DFT results

melt-quenched amorphous InGaZnO4 (quench rate 3 K/ps), O atom (bonded to 3 In and 1 Ga; 3.32 Å from the defect) at interstitial H (charge +1; as a hydroxyl; nearest metals Zn at 2.3 Å, Zn at 2.4 Å, Zn at 2.5 Å, Ga at 2.6 Å and In at 2.9 Å) / HSE06 on r2SCAN geometries (remark: such values missed their lab check; a learned potential made the glass; includes a lasting rearrangement of the glass) / C_Q(¹⁷O): -2.77 MHz
a-InGaZnO (In:Ga:Zn = 1:1:4), O atom (bonded to 1 Ga and 2 Zn at 1.83 to 1.94 Å), undefected host, quenched structure no. 5 / r2SCAN (remark: such values missed their lab check; a learned potential made the glass) / C_Q(¹⁷O): 5.21 MHz / asymmetry parameter of the nuclear quadrupole interaction: 0.49
a-InGaZnO (In:Ga:Zn = 2:1:2), O atom (bonded to 2 In and 1 Ga; 3.53 Å from the defect) at two interstitial H from a split H2 (charge 0; as one H on metal and a hydroxyl; the metals nearest to either H are In at 1.9 Å, Zn at 2.4 Å, Zn at 2.4 Å, Zn at 2.5 Å and Zn at 2.5 Å) / LAK on r2SCAN geometries (remark: such values missed their lab check; a learned potential made the glass) / C_Q(¹⁷O): 5.53 MHz
amorphous In-Ga-Zn oxide (In:Ga:Zn = 4:2:3), O atom (bonded to 2 In and 1 Ga; 2.80 Å from the defect) at an O vacancy (charge +2; the missing O was bonded to 4 In; nearest metals In at 2.3 Å, In at 2.5 Å, In at 2.6 Å, Zn at 3.2 Å and In at 3.4 Å) / r2SCAN (remark: such values missed their lab check; a learned potential made the glass) / C_Q(¹⁷O): 3.11 MHz / asymmetry parameter of the nuclear quadrupole interaction: 0.07
amorphous indium-zinc oxide (2:1 In:Zn), O atom (bonded to 2 In and 2 Zn at 1.89 to 2.32 Å), undefected host, quenched structure no. 7 / r2SCAN (remark: such values missed their lab check; a learned potential made the glass) / C_Q(¹⁷O): 2.68 MHz / asymmetry parameter of the nuclear quadrupole interaction: 0.34
amorphous gallium-zinc oxide (1:5 Ga:Zn), O atom (bonded to 1 Ga and 3 Zn; 2.49 Å from the defect) (the lower in coupling of 2 such) at an O vacancy holding one H (charge +1; as H on metal; the missing O was bonded to 5 Zn; nearest metals Zn at 1.9 Å, Zn at 2.3 Å, Zn at 2.3 Å, Zn at 2.4 Å and Zn at 2.7 Å) / LAK on r2SCAN geometries (remark: such values missed their lab check; a learned potential made the glass) / C_Q(¹⁷O): -3.43 MHz
amorphous indium-gallium oxide (3:1 In:Ga), O atom (bonded to 1 In and 2 Ga; 3.60 Å from the defect) at an O vacancy (charge +2; the missing O was bonded to 2 In and 2 Ga; nearest metals Ga at 2.0 Å, Ga at 2.1 Å, In at 2.6 Å, In at 2.7 Å and In at 3.6 Å) / HSE06 on r2SCAN geometries (remark: such values missed their lab check; a learned potential made the glass) / C_Q(¹⁷O): 3.21 MHz
amorphous Ga2O3, O atom (bonded to 3 Ga at 1.82 to 1.93 Å) (the higher in coupling of 2 such), defect-free, quenched sample 8 / r2SCAN (remark: such values missed their lab check; a learned potential made the glass) / C_Q(¹⁷O): 5.91 MHz / asymmetry parameter of the nuclear quadrupole interaction: 0.15